Calculated properties

Calculations on the aqueous cleavage of the Si-Si bond of SiH(OSiH3)2-SiH3 (a cluster model of silicon's native oxide) by HF (3 further explicit waters, etchant at 1 mol/L, associative path) with LC-ωPBE-D3(BJ)/SMD//B3LYP-D4 (remark: this method missed its lab check; in ωB97M-V/SMD it lies below a neighboring minimum, so is no barrier from that side) yield a Gibbs energy of the third transition state relative to the separated reactants (2 H transfers, 25 °C) of 77.5 kJ/mol.

Calculations on a (331) slab of nickel disilicide (NiSi₂) (CaF₂ structure, non-reconstructed, cut off-axis from (111), complete Si–Ni–Si sandwich atop each terrace, step-edge termination of minimum PBEsol energy midway between the Si-rich and Ni-rich limits, fewest neighbors on Ni (6), no excess of either element) with LDA on rescaled PBEsol geometries (remark: not checked against measurements) yield a work function of 4.9 eV.

Calculations on the reaction HfCl4 → HfCl3* + Cl* at a full inhibitor layer of acetic acid (bound by AcOH → C2H3O2* + ½ H2; 6.8 per nm²) on clean Co(0001) surface (1.47 nm² periodic slab, gas held at 10 Pa) with transition-state theory on optB88-vdW//r2SCAN+rVV10 (remark: not checked against measurements; from a constrained structure, not a true saddle; the inhibitors move aside, over an unknown barrier; the top may be a constrained point on the way into the layer; with estimated vibrations) yield a log10 of the rate constant of the reaction from the adsorbed state in s⁻¹ (250 °C) of 11.8.

With HSE06 (relaxed in HSE06), we obtain for an interstitial O2 molecule in amorphous In-Ga-Zn oxide (In:Ga:Zn = 10:1:1) (mean over sites beside voids) (remark: a learned potential made the glass; not checked against measurements, and a related check on crystals missed) a transition level below conduction band (0/-2) of 0.40 eV and a transition level below conduction band (-1/-2) of 0.40 eV.

With r2SCAN+rVV10, we obtain for MoOF4 adsorbed on H-passivated Si(100)-2×1 with each dimer atom bonded to one H (in-plane cell area 1.18 nm²) (remark: an electron probably moves on adsorption) a shortest distance from the molecule's Mo to the surface's H of 2.26 Å.

Calculations on monoclinic (P21/c) HfO2 (clamped to the polar phase's (101) plane at -1% biaxial strain, in its own lowest orientation) with HSE06 on r2SCAN+rVV10 geometries (remark: not checked against measurements; the monoclinic phase is strongly distorted) yield a highest filled level relative to the polar Pca21 film's (aligned at the anions) of -0.17 eV and a lowest empty level relative to the polar Pca21 film's (aligned at the anions) of 0.04 eV.

With r2SCAN ΔSCF on r2SCAN+rVV10 geometries, we obtain for an I atom (in H2ISi; bonded to Si; accepting an H bond from O) of the adsorbed product of the step O-H* + SiH2I2 → O-SiH2I* + HI on hydroxylated α-Al2O3(0001), with 15.3 bridging OH per nm² (coverage 0.73 per nm²) (remark: its lab check passed, but had no case like this; the product may have lower forms) a core-level I 3d5/2 binding energy (from the vacuum level of the adsorbate-free surface, calibrated to one measured line) of 624.29 eV.

With PBE0-D3(BJ)//ωB97X-D3(BJ), we obtain for the gas-phase dissociative electron attachment e⁻ + MoCpH → MoH + Cp⁻ (remark: not checked against measurements; a ground state's spin is unsure) a thermochemical threshold energy at 0 K of 1.21 eV.

Calculations on the O-H pair (O_F–Hᵢ) in alpha-calcium fluoride (charge 0, C3v symmetry, local vibrational mode: the 2nd highest of 2, a bend or wag of H across its bond to O, 2-fold degenerate) with r2SCAN meta-GGA yield a harmonic wavenumber of 803 cm-1, a harmonic wavenumber (from the fewer displacements used to compare functionals) of 805 cm-1 and a harmonic wavenumber (D in place of the defect's H) of 583 cm-1.

Calculations on an O atom (bonded to 3 In and 1 Zn; 3.59 Å from the defect) at interstitial H (charge -1; as a hydroxyl; nearest metals Ga at 2.4 Å, Zn at 2.5 Å, Zn at 2.6 Å, In at 2.7 Å and In at 2.8 Å) in amorphous phase of InGaZnO₄ (3 K/ps quench) with r2SCAN meta-GGA (remark: such values missed their lab check; a learned potential made the glass; metals trap two of the electrons, and in HSE06 such forms are almost never as stable as charge +1; includes a lasting rearrangement of the glass) yield a quadrupole coupling C_Q of ¹⁷O of 3.98 MHz and a field-gradient asymmetry η of 0.12.

With rev-vdW-DF2, we obtain for BHF on the (110) surface of molybdenum a shortest bond from adsorbate B to surface Mo of 2.18 Å, a shortest bond from adsorbate H to surface Mo of 1.83 Å, a B-H bond length within the adsorbate of 1.35 Å and a B-F bond length within the adsorbate of 1.35 Å.

With DFT (PBEsol), we obtain for Se-doped wurtzite ZnO (4.17% anion substitution) (Zn₄₈O₄₆Se₂ periodic cell, no epitaxial constraint, relaxed lattice) (remark: not checked against measurements) a longitudinal sound speed along c at open circuit of 6.28 km/s.

With HSE06 + Boltzmann transport with a constant relaxation time, we obtain for titanium diarsenide (TiAs₂) [Pnnm] (r2SCAN cell and atomic positions, with b > a > c) (remark: the same calculation in r2SCAN missed its lab check on Hall coefficients for a constant mean free path; so anisotropic that a polycrystal's value can lie far from the mean) an ordinary weak-field Hall coefficient at 295 K (negative if electron-like) (field along a) of -18.4 ×10⁻¹⁰ m³/C, an ordinary weak-field Hall coefficient at 295 K (negative if electron-like) (field along b) of -5.66 ×10⁻¹⁰ m³/C, an ordinary weak-field Hall coefficient at 295 K (negative if electron-like) (field along c) of -52.6 ×10⁻¹⁰ m³/C and an ordinary weak-field Hall coefficient at 295 K (negative if electron-like) (averaged over directions) of -25.6 ×10⁻¹⁰ m³/C.

With detailed balance with unit sticking on r2SCAN+rVV10//rev-vdW-DF2, we obtain for CH₃CHO on the (111) surface of copper (remark: the same calculation in rev-vdW-DF2 missed its lab check on binding energies) a log10 of the desorption rate constant in s⁻¹ (200 °C) of 10.7, a log10 of the desorption rate constant in s⁻¹ (300 °C) of 11.5 and a log10 of the desorption rate constant in s⁻¹ (400 °C) of 12.0.

With r2SCAN+rVV10, we obtain for the reaction Si-CH3 + CH3OH → Si-OCH3 + CH4 of one molecule with one Si-CH3 bond in hydrogenated amorphous silicon carbonitride (SiCN:H) with 39% H (modelled as Si36N22C28H54) (at one 1.87 Å bond picked for a low transition state, with the attacked Si bonded to 2 N and 2 C, and the leaving C to 3 H and 1 Si at angles of 109°, 110° and 114° to the bond, with the molecule beside it, before it reacts) (remark: the glass is a bond-switching model) a Bader charge of the attacked Si of 2.91 e, a Bader charge of the leaving C of -0.73 e, a Bader charge of the molecule's O of -1.22 e and a Bader charge of the transferred H of 0.62 e.

With DFT-LDA, we obtain for Ga-Gd co-doped wurtzite AlN with 12.5% Ga and 12.5% Gd on the cation sites (zero pressure, one Al₃₆Ga₆Gd₆N₄₈ SQS) (remark: the same calculation in r2SCAN+rVV10 missed its lab check) an optical permittivity perpendicular to c of 5.21 and an optical permittivity along c of 5.34.